First-principles data

| Formula | System | Method | Remark | Initial-state ΔBE(O 1s) vs. the O mean in the defect-free film [eV] | Defect-induced initial-state shift in the O 1s binding energy of the same atom [eV] |
|---|---|---|---|---|---|
| amorphous InZnO_x (In/Zn = 1/2) | O atom (bonded to 1 In and 3 Zn; 3.89 Å from the defect) at interstitial H (charge +1; as a hydroxyl; nearest metals Zn at 2.3 Å, Zn at 2.4 Å, In at 2.5 Å, Zn at 2.5 Å and Zn at 2.6 Å) | r2SCAN | not checked against measurements; a learned potential made the glass; without the cell's charged background, about 0.2 eV higher per unit of positive charge; with the core hole its sign may differ | 0.31 | 0.03 |
| amorphous In-Ga-Zn oxide (In:Ga:Zn = 2:3:1) | O atom (bonded to 2 Ga; 1.59 Å from the defect) at interstitial H (charge +1; as a hydroxyl; nearest metals Ga at 2.5 Å, In at 2.6 Å, Zn at 2.7 Å, In at 2.8 Å and Ga at 2.8 Å) | r2SCAN | not checked against measurements; a learned potential made the glass; without the cell's charged background, about 0.2 eV higher per unit of positive charge; with the core hole its sign may differ | -0.28 | 0.18 |
| amorphous GaZnO_x (Ga/Zn = 1/1) | O atom (bonded to 2 Ga and 1 Zn; 3.42 Å from the defect) at an O vacancy (charge +2; the missing O was bonded to 2 Ga and 1 Zn; nearest metals Ga at 3.0 Å, Zn at 3.0 Å, Ga at 3.0 Å, Ga at 3.0 Å and Ga at 3.7 Å) | r2SCAN | not checked against measurements; a learned potential made the glass; includes a lasting rearrangement of the glass; without the cell's charged background, about 0.2 eV higher per unit of positive charge; with the core hole its sign may differ | 0.58 | 0.36 |
| amorphous In-Ga-Zn oxide (In:Ga:Zn = 3:2:1) | O atom (bonded to 2 In and 1 Ga; to 2 In and 2 Ga without the defect; 3.14 Å from the defect) at an O vacancy (charge +2; the missing O was bonded to 1 In, 2 Ga and 1 Zn; nearest metals Zn at 2.4 Å, Ga at 2.5 Å, In at 2.8 Å, Ga at 2.9 Å and Ga at 3.5 Å) | r2SCAN | not checked against measurements; a learned potential made the glass; without the cell's charged background, about 0.2 eV higher per unit of positive charge; with the core hole its sign may differ | -0.01 | 0.19 |
| amorphous InZnO_x (In/Zn = 2/1) | O atom (bonded to 3 In and 2 Zn; to 3 In and 1 Zn without the defect; 2.77 Å from the defect) at an O vacancy holding two H (charge +2; as one H on metal and a hydroxyl; the missing O was bonded to 2 In and 2 Zn; nearest metals Zn at 2.2 Å, In at 2.2 Å, Zn at 2.3 Å, In at 2.6 Å and In at 2.9 Å) | r2SCAN | not checked against measurements; a learned potential made the glass; includes a lasting rearrangement of the glass; without the cell's charged background, about 0.2 eV higher per unit of positive charge; with the core hole its sign may differ | 0.22 | 0.11 |
| amorphous Ga-Zn oxide (Ga:Zn = 1:2) | O atom (bonded to 2 Ga and 2 Zn; 3.87 Å from the defect) at an O vacancy holding two H (charge 0; as two H on metals; the missing O was bonded to 4 Zn; nearest metals Zn at 1.6 Å, Zn at 1.8 Å, Zn at 2.3 Å, Zn at 2.6 Å and Zn at 3.4 Å) | r2SCAN | not checked against measurements; a learned potential made the glass; with the core hole its sign may differ | 0.03 | -0.06 |
| amorphous Ga-Zn oxide (Ga:Zn = 5:1) | O atom (bonded to 3 Ga; 2.77 Å from the defect) (the lower in shift of 2 such) at an O vacancy holding one H (charge +1; as H on metal; the missing O was bonded to 2 Ga and 1 Zn; nearest metals Ga at 2.0 Å, Ga at 2.0 Å, Zn at 2.6 Å, Ga at 3.1 Å and Ga at 3.3 Å) | r2SCAN | not checked against measurements; a learned potential made the glass; without the cell's charged background, about 0.2 eV higher per unit of positive charge; with the core hole its sign may differ | -0.43 | 0.20 |
| a-InGaZnO (In:Ga:Zn = 3:1:2) | O atom (bonded to 2 In and 1 Zn; 3.38 Å from the defect) at interstitial H (charge -1; as a hydroxyl; nearest metals Ga at 2.6 Å, In at 2.7 Å, In at 2.7 Å, Zn at 2.8 Å and Zn at 2.8 Å) | r2SCAN | not checked against measurements; a learned potential made the glass; metals trap two of the electrons, and in HSE06 such forms are almost never as stable as charge +1; includes a lasting rearrangement of the glass; without the cell's charged background, about 0.2 eV higher per unit of positive charge; with the core hole its sign may differ | -0.15 | -0.01 |